According to DFT-r2SCAN, cubic Ra2YPtO6 (Fm-3m, No. 225) has a computed band gap Eg of the nonmetallic spin channel of 2.80 eV.
At the DFT-r2SCAN level, tetragonal ScCmO4 (P4/mmm, No. 123) shows a computed band gap Eg of the nonmetallic spin channel of 2.63 eV.
According to DFT-r2SCAN, monoclinic K3Na2IrO6 (C2/m, No. 12) has a computed band gap Eg of the nonmetallic spin channel of 1.16 eV.
According to DFT-r2SCAN, Mn3TiSe6 (R3) has a computed band gap Eg of the nonmetallic spin channel of 1.02 eV.
According to DFT-r2SCAN, rhombohedral La2ZnRhO6 (R-3, No. 148) has a computed band gap Eg of the nonmetallic spin channel of 2.10 eV.
At the r2SCAN+U level, monoclinic KCr2O4 (P2/m, No. 10) shows a computed band gap Eg of the nonmetallic spin channel of 4.08 eV.
At the DFT-r2SCAN level, Ag6CdF12 (R-3) shows a computed band gap Eg of the nonmetallic spin channel of 2.77 eV.
At the r2SCAN+rVV10 level, KCuAm2Se4 (Cmcm) shows a computed band gap Eg of the nonmetallic spin channel of 2.24 eV.
According to r2SCAN+rVV10, monoclinic Sr2U3S8 (C2/m, No. 12) has a computed band gap Eg of the nonmetallic spin channel of 3.00 eV.
According to DFT-r2SCAN, Rb2HgZn3F12 (P21/m) has a computed band gap Eg of the nonmetallic spin channel of 4.26 eV.
According to r2SCAN+U, tetragonal Ce3Pu2O9 (I-4m2, No. 119) has a computed band gap Eg of the nonmetallic spin channel of 2.63 eV.
At the r2SCAN+U+rVV10 level, trigonal K3AgMn2Br9 (P-3m1, No. 164) shows a computed band gap Eg of the nonmetallic spin channel of 3.76 eV.
According to r2SCAN+U, tetragonal TbCdCr2O8 (I-4m2, No. 119) (remark: 4f levels left out) has a computed band gap Eg of the nonmetallic spin channel of 2.64 eV.
According to r2SCAN+U, rhombohedral Tl2Co3AcF12 (R-3, No. 148) has a computed band gap Eg of the nonmetallic spin channel of 5.34 eV.
According to r2SCAN+rVV10, Ba3CmSe7 (Imm2) has a computed band gap Eg of the nonmetallic spin channel of 1.27 eV.
According to DFT-r2SCAN, tetragonal Cs2AgF4 (I4/mmm, No. 139) has a computed band gap Eg of the nonmetallic spin channel of 4.16 eV.
At the DFT-r2SCAN level, tetragonal Cu4MnS4 (I-42m, No. 121) shows a computed band gap Eg of the nonmetallic spin channel of 1.74 eV.
According to r2SCAN+U, orthorhombic Pu2O2Cl5 (Cmmm, No. 65) has a computed band gap Eg of the nonmetallic spin channel of 2.38 eV.
According to r2SCAN+U, triclinic Ba2CuMgNi2F14 (P-1, No. 2) has a computed band gap Eg of the nonmetallic spin channel of 2.75 eV.
According to DFT-r2SCAN, tetragonal SrLaNb2O8 (I-4, No. 82) has a computed band gap Eg of the nonmetallic spin channel of 5.05 eV.
At the DFT-r2SCAN level, trigonal Am2O2Cl (P-3m1, No. 164) shows a computed band gap Eg of the nonmetallic spin channel of 4.21 eV.
According to r2SCAN+rVV10, rhombohedral Rb4Pu3ZrSe8 (R-3m, No. 166) has a computed band gap Eg of the nonmetallic spin channel of 2.32 eV.
According to DFT-r2SCAN, cubic Ba4Ag6F19 (I23, No. 197) has a computed band gap Eg of the nonmetallic spin channel of 4.21 eV.
According to DFT-r2SCAN, orthorhombic Np2ClF6 (Immm, No. 71) has a computed band gap Eg of the nonmetallic spin channel of 4.32 eV.